- Zn₂GeS₄ (I4̄2m): ensemble Monte Carlo (on r2SCAN's valleys corrected by HSE06) electron velocity roll-off from the peak field E_p to 2E_p 25 %, maximum electron drift velocity 1.11 10⁷ cm/s, electric field to reach 90% of the maximum electron drift velocity 62 kV/cm, longitudinal electron mobility (∥ E, Monte Carlo) 240 cm²/(V s), electron peak-velocity field 89 kV/cm, ensemble-averaged electron energy at a field strength of 100 kV/cm 0.149 eV